Calculated properties

L12 ZrIr<sub>3</sub> (Pm-3m, No. 221) (crystal structure from r2SCAN) was studied in HSE06 + Boltzmann transport with a constant mean free path (remark: the same calculation in r2SCAN missed its lab check), where its 1/(e·abs(mean R<sub>H</sub>)) at 295 K equals 2.69 ×10²² cm⁻³ and its ratio of Hall mobility to mean free path (in nm) at 295 K equals 2.46 cm² V⁻¹ s⁻¹.